DFT results

1. Ba2PdIn3 [Cm]: DFT (r2SCAN) N(EF) 0.28 per eV per atom
2. hexagonal CaPt3Sn2 [P6/mmm]: DFT (r2SCAN) N(EF) 0.61 per eV per atom
3. monoclinic IrO6RhSr2 [C2/m]: DFT (r2SCAN) N(EF) 0.21 per eV per atom
4. monoclinic Au2InZn8 [C2/m]: DFT (r2SCAN) N(EF) 0.24 per eV per atom
5. orthorhombic La3PdSi2 [Pnma]: DFT (r2SCAN) N(EF) 0.45 per eV per atom
6. orthorhombic AsNb2 [Pmma]: DFT (r2SCAN) N(EF) 0.43 per eV per atom
7. tetragonal GeTiV [I4/mmm]: DFT (r2SCAN) N(EF) 0.44 per eV per atom
8. orthorhombic Ag3Au2Ge [Imma]: DFT (r2SCAN) N(EF) 0.29 per eV per atom
9. hexagonal PtSi3Y2 [P6/mmm]: DFT (r2SCAN) N(EF) 0.36 per eV per atom
10. tetragonal MoRh4Zn3 [P4/mmm]: DFT (r2SCAN) N(EF) 0.35 per eV per atom
11. Ti3Ru4Ga [R-3m]: DFT (r2SCAN) N(EF) 0.56 per eV per atom
12. Y2Ni5Pt5 [Pmmm]: DFT (r2SCAN) N(EF) 0.66 per eV per atom